crystal  symmetry  system  theory  μ(Os) in the lowest-energy state [μ_B]  defect relaxation volume in the ground state [Å^3]  closest Os-B contact in the lowest-energy structure [angstrom]  closest Os-Zr contact in the lowest-energy structure [angstrom]
zirconium diboride  No. 191  Os_i migration  r²SCAN  0  30.1  2.04  2.64